{"compound": "LaAuN", "space_group": "P4/nmm", "system": "(100) surface, 3.6 Å film", "method": "HSE06 hybrid DFT", "computed Eg [eV]": 0.00}
{"compound": "MgMnSi (100)", "space_group": "P4/nmm, No. 129", "system": "d_slab = 7.6 Å", "method": "r2SCAN meta-GGA", "computed Eg [eV]": 0.00}
{"compound": "TaPd3", "space_group": "Pmmn", "method": "r2SCAN meta-GGA", "computed Eg [eV]": 0.00}
{"compound": "CdCN2", "space_group": "R-3m", "system": "(11-20) surface, 5.3 Å film", "method": "GAM", "computed Eg [eV]": 2.08}
{"compound": "RbLi2AcBi2", "space_group": "P-3m1", "method": "r2SCAN meta-GGA", "computed Eg [eV]": 1.03}
{"compound": "VMoNbS6", "space_group": "Cm", "system": "sheet, 1 layer", "method": "PBEsol+DMFT", "computed Eg [eV]": 0.00}
{"compound": "Mg₈Pd₂Sn₃ (100)", "space_group": "Cmmm, No. 65", "system": "d_slab = 4.3 Å", "method": "r2SCAN meta-GGA", "computed Eg [eV]": 0.00}
{"compound": "Fe₃Pt₂ (001)", "space_group": "I4/mmm, No. 139", "system": "d_slab = 9.2 Å", "method": "r2SCAN meta-GGA", "computed Eg [eV]": 0.00}
{"compound": "Pd2AuAg2In2", "space_group": "C2/m", "method": "HSE06 hybrid DFT", "computed Eg [eV]": 0.00}
{"compound": "ScGaAl", "space_group": "Pnma", "system": "(100) surface, 9.9 Å film", "method": "HSE06 hybrid DFT", "computed Eg [eV]": 0.00}
{"compound": "Ca₆Pt₅Ag (010)", "space_group": "Cmmm, No. 65", "system": "d_slab = 7.3 Å", "method": "DFT (PBEsol)", "computed Eg [eV]": 0.00}
{"compound": "NbNi3", "system": "(001) film, about 14 Å thick", "method": "HSE06 hybrid DFT", "computed Eg [eV]": 0.00}
{"compound": "Cu3Si", "space_group": "P63/mmc", "system": "(0001) surface, 6.1 Å film", "method": "DFT (PBEsol)", "computed Eg [eV]": 0.00}
{"compound": "Hf4ZrSe10", "space_group": "C2/m", "method": "vdW-DF3-opt1", "computed Eg [eV]": 0.41}
{"compound": "In₃GaP₃Sb (010)", "space_group": "Amm2, No. 38", "system": "d_slab = 12.5 Å", "method": "r2SCAN meta-GGA", "computed Eg [eV]": 0.45}
{"compound": "In₃Ga₃Se₄Te₂", "space_group": "Cm, No. 8", "system": "two-dimensional (2D) nanosheet, 2L", "method": "rev-vdW-DF2", "computed Eg [eV]": 0.87}